[transition-state theory on optB88-vdW//r²SCAN+rVV10] amorphous SiO2 with 4.1 OH/nm², reaction Ru(tmm)(CO)3 → Ru(tmm)(CO)2* + CO (Ru(tmm)(CO)3 = tricarbonyl(trimethylenemethane)ruthenium) at a full inhibitor layer of trimethoxy(propyl)silane (bound by Si(nPr)(OMe)3 + H* → SiC5H13O2* + CH4O; 2.8 per nm²), less one molecule per cell,, 1.45 nm² slab cell, gas phase at 10 Pa (remark: not checked against measurements; an unconfirmed saddle; one patch of a glass that a learned potential made; the slab has a lower form; with estimated vibrations): Arrhenius activation energy of the reaction from the adsorbed state (250 °C) = 1.80 eV, log10 of the rate constant of the reaction from the adsorbed state in s⁻¹ (250 °C) = -5.4, log10 of the reverse rate constant in s⁻¹ (250 °C) = 9.6, log10 of the reaction probability per collision (250 °C) = -13.6
[transition-state theory on r²SCAN+rVV10] amorphous Si3N4 with surface densities of 4.3 NH2 and 4.3 NH per nm², reaction [C5HF6O2]* + Ru(tmm)(CO)3 → [C5HF6O2]Ru(tmm)(CO)2* + CO (Ru(tmm)(CO)3 = tricarbonyl(trimethylenemethane)ruthenium) at a full inhibitor layer of hexafluoroacetylacetone (enol) (bound by Hhfac + NH2* → C5HO2F6* + NH3; 1.7 per nm²), 1.16 nm² slab cell, gas phase at 10 Pa (remark: not checked against measurements; its edge-sharing tetrahedra may be unusually reactive; one patch of a glass that a learned potential made; the slab has a lower form; with estimated vibrations): Arrhenius activation energy of the reaction from the adsorbed state (250 °C) = 2.10 eV, log10 of the prefactor of the reaction from the adsorbed state in s⁻¹ (250 °C) = 13.5, log10 of the rate constant of the reaction from the adsorbed state in s⁻¹ (250 °C) = -6.7, log10 of the reverse rate constant in s⁻¹ (250 °C) = 9.5, log10 of the reaction probability per collision (250 °C) = -20.0